Formula; Case; Method; Remark; Ionization energy [eV]
Bi₅SbS₉; 2D sheet, biaxial in-plane strain ε = +2%; LAK; -; 6.5
GeBi2Se2Te2; sheet, -2% uniaxial strain in its plane, at right angles to a shortest lattice vector; r2SCAN; doubtful; 4.5
SnSSe; sheet; LDA; doubtful; 6.4
HfZrS₄; 2D sheet, biaxial in-plane strain ε = +3%; MS2; -; 6.9
HfZrSe₄; 2D sheet; HSE06@PBE; -; 5.9
Zr3S4Se2; sheet; PBE; -; 6.0
Bi₃SbTe₆; 2D sheet, biaxial in-plane strain ε = +1.5%; r2SCAN; -; 5.5
CdZnCl4; sheet, +2.4% biaxial strain in its plane; HSE06@PBE; -; 8.9
ZrTiSn₂Se₈; 2D sheet, fixed ZrTiSn₂S₈ cell; HSE06; -; 5.8
PbO; sheet, +1.5% uniaxial strain in its plane, at right angles to a shortest lattice vector; r2SCAN; -; 4.8
GeSSe; 2D sheet, fixed SnSSe cell; RPBE; doubtful; 6.7
GaSe; 2D sheet; LDA; -; 6.0
BiSbSe3; sheet, +4.8% biaxial strain in its plane; PBE; -; 5.9
BiSb3Se4Te2; sheet, -1.6% biaxial strain in its plane; PBE; -; 5.5
ZrPtS₂Se₂; 2D sheet, uniaxial strain of +1.5% parallel to the shortest primitive vector; WC; doubtful; 5.9
WMoS₂Te₂; 2D sheet; r2SCAN; doubtful; 4.5
BO₂N; 2D sheet, -1% in-plane uniaxial strain perpendicular to the shortest lattice vector; rev-vdW-DF2; doubtful; 7.8
HfSe₂; 2D sheet, biaxial in-plane strain ε = +1.6%; PBE; -; 5.9
Cd₂AsBr; 2D sheet, εyy = +2.4%, other strain components zero, y in-plane and ⊥ shortest lattice vector; r2SCAN; doubtful; 4.6
InGaSSe; sheet; PBE; doubtful; 6.0
NiBrI; 2D sheet; LAK; doubtful; 5.5
GaTe; 2D sheet, εyy = +3%, other strain components zero, y in-plane and ⊥ shortest lattice vector; PBEsol; -; 5.3
MoSeTe; 2D sheet, biaxial in-plane strain ε = -0.75%; PBEsol; doubtful; 4.8
Hf₂Pt₂Se₃S₅; 2D sheet, biaxial in-plane strain ε = +3%; PBE; -; 5.9
ZnGeCl₆; 2D sheet; PBE; -; 7.8
Cs₂S; 2D sheet; PBEsol; -; 2.3
MoSe₂; 2D sheet; HSE06; -; 5.7
HgGeBr6; sheet; PBEsol; -; 6.8
BiSbS₃; 2D sheet; PBE+D3(BJ); -; 5.8
Mo₃Se₅Te; 2D sheet; r2SCAN; doubtful; 5.3
SnSb2Te4; sheet, +0.8% biaxial strain in its plane; PBE+SOC; -; 4.9
ZrSn₃S₈; 2D sheet, εyy = +1.5%, other strain components zero, y in-plane and ⊥ shortest lattice vector; r2SCAN; -; 7.0